Compound & Symmetry & System & Functional & Remark & Result \\
\hline
the gas-phase reaction Si(OMe)4 + HF → SiF(OMe)3 + MeOH & - & - & CCSD(T)//PBE0-D3(BJ) & not checked against measurements & reaction enthalpy at 298 K -34.6 kJ/mol \\
the gas-phase reaction TeH(SH) → Te + H2S & - & - & ωB97M-V//PBE0-D3(BJ) & not checked against measurements; the products need a change of spin & ΔH^‡(298 K), single step 141.1 kJ/mol; one-step Gibbs energy of the transition state relative to the reactants at 298 K and 1 bar 142 kJ/mol; one-step Gibbs energy of the transition state relative to the reactants at 500 K and 1 bar 143 kJ/mol; one-step Gibbs energy of the transition state relative to the reactants at 700 K and 1 bar 145 kJ/mol \\
an O vacancy in amorphous In-Ga-Zn oxide (In:Ga:Zn = 1:3:6) & - & 154-atom sample no. 3, Fermi level at the conduction band minimum, against ½O2 & DD-PBE0 & a learned potential made the glass; not checked against measurements & lowest defect formation energy over all sites, charge state +2 4.10 eV; lowest defect formation energy over all sites, charge state 0 2.82 eV \\
gas-phase silylation Al(CH3CH(CH3)O)(CH3)2 + SiH4 → Al(CH3CH(CH3)O)(SiH3)(CH3) + CH4 & - & - & r2SCAN-D4//ωB97X-D3(BJ) & not checked against measurements & enthalpy of reaction at 298 K -5.2 kJ/mol \\
a-In–Ga–Zn–O with cation ratio In:Ga:Zn = 10:1:1 & - & In atom (neighbours O at 2.13, 2.15, 2.16 and 2.17 Å; H at 1.82 Å; nearest metal In at 3.17 Å; 1.82 Å from the defect) at an O vacancy holding one H (charge -1; as H on metal; the missing O was bonded to 3 In; nearest metals In at 2.1 Å, In at 2.2 Å, In at 2.3 Å, In at 2.6 Å and In at 3.6 Å) & r2SCAN meta-GGA & such values missed their lab check, which had only other elements; a learned potential made the glass; it may ionize in a larger cell; metals trap two of the electrons, and in HSE06 such forms are almost never as stable as charge +1 & ¹¹⁵In quadrupole coupling C_Q (eQV_zz/h) 303 MHz; asymmetry η$_Q$ of the quadrupole coupling tensor 0.12 \\
splitting of surface-bound H$_2$O into surface-bound OH and H on the ruthenium (0001) surface already carrying 1.9 ethylcyclopentadienyl ligands per square nanometer & - & in-plane cell area 1.59 nm² & harmonic transition-state theory on optB88-vdW//rev-vdW-DF2 & the same calculation in rev-vdW-DF2 missed its lab check on clean surfaces' barriers & 200 °C forward rate constant, log10(k/s⁻¹) 7.8; 300 °C forward rate constant, log10(k/s⁻¹) 8.6; 400 °C forward rate constant, log10(k/s⁻¹) 9.2; log10 of the reverse rate constant in s⁻¹ at 300 °C, per site at unit coverages 3.8 \\
amorphous In-Zn oxide (In:Zn = 5:1) & - & O atom (bonded to 4 In; 3.19 Å from the defect) at interstitial H (charge -1; as a hydroxyl; nearest metals In at 2.5 Å, In at 2.6 Å, In at 2.6 Å, In at 2.7 Å and In at 3.0 Å) & LAK on r2SCAN geometries & such values missed their lab check; a learned potential made the glass; it may ionize in a larger cell; metals trap two of the electrons, and in HSE06 such forms are almost never as stable as charge +1; includes a lasting rearrangement of the glass & ¹⁷O quadrupolar coupling constant C_Q 2.43 MHz \\
AlCl₃ adsorbed on H-terminated Si(111), with one H on each top Si atom & - & coverage 0.87 per nm², intact & ωB97M-V//r2SCAN+rVV10 & not checked against measurements; counts from the monomer, though the vapour can be largely dimers & ΔE$_{ads}$ (negative means binding) -0.64 eV \\
Ti2N & P42/mnm & Pt migration by the interstitial mechanism & RPBE on r2SCAN geometries & not checked against measurements & activation energy for migration in the [001] direction 0.56 eV; barrier to long-range 3D migration 1.88 eV; formation energy of the highest transition state for Pt migration, referenced to bulk Pt 4.08 eV \\
isolated Br⁰–Tl⁰ atom pair & - & lowest state found, referenced to the free atoms & scalar-relativistic PBE0 & not checked against measurements & interatomic potential at 0.8 Å 638.1 eV; interatomic potential at 0.9 Å 392.7 eV; interatomic potential at 1 Å 244.9 eV \\
H/AlN(000-1) & - & reaction Mg(C5H5)2(g) + H* → MgC5H5* + C5H6(g) (exchange with a surface group; the molecule's C atom bonds to the surface group's H atom, and the rest of the molecule stays on the surface) at a surface N atom, θ(H) = 3/4, in-plane cell area 1.00 nm² & HSE06-D3(BJ)//r2SCAN+rVV10 & not checked against measurements; includes a rearrangement after desorption & product desorption energy -0.37 eV \\
amorphous InGaZnO$_4$ generated with a cooling rate of 3 K/ps & - & O atom (bonded to 1 In, 1 Ga and 1 Zn at 1.88 to 2.11 Å), undefected host, quenched structure no. 5 & r2SCAN meta-GGA & such values missed their lab check; a learned potential made the glass & ¹⁷O quadrupolar coupling constant C_Q 3.47 MHz; asymmetry η$_Q$ of the quadrupole coupling tensor 0.56 \\